Computed values

Crystal	Case	Method	Remark	Intrinsic coercive field from the path's steepest slope (forward) [MV/cm]	Intrinsic coercive field from the path's steepest slope (backward) [MV/cm]
polar Pca2₁ phase of HfO₂ with 12.5 cat.% Ce	(111) film at 0% biaxial strain, one quasi-random Hf28Ce4O64 cell, uniform polarization reversal through the tetragonal structure	GGA-PBEsol	the same calculation in r2SCAN+rVV10 missed its lab check; real films switch at far lower fields	13.8	13.1
polar Pca2₁ HfO₂ containing Gd on 6.25% of cation sites together with compensating O-site vacancies on 1.56% of O sites	(111) film at +1% biaxial strain, one quasi-random Hf30Gd2O63 cell, uniform polarization reversal through the tetragonal structure	r²SCAN+rVV10	this method missed its lab check; real films switch at far lower fields	13.1	12.2
o-ZrO₂ (Pca2_1) anion-doped with Se on 3.12% of the anion sublattice	stress-free, Zr32O62Se2 cell, uniform polarization reversal through the tetragonal structure	GGA-PBEsol	the same calculation in r2SCAN+rVV10 missed its lab check; the tetragonal structure is no minimum here, so the path may pass by others; real films switch at far lower fields	12.5	13.0